Simulation summary

interstitial C at the interfaces of SiO₂ with both polar surfaces of 4H-SiC, 2.1 Å into the amorphous SiO2 from interface 1, the Si face, (0001), of 4H-SiC against SiO2, bonded to 1 O at charge +2, bonded to 1 H + 1 O + 1 Si at charge -1 | r²SCAN (remark: one site in one model; shallow levels aren't counted; its rebonding leaves an atom further out short of a bond; the defect moves or rebonds away from this site; its depth differs with its charge) | stable charge state at the CBM of 4H-SiC: 0.00 e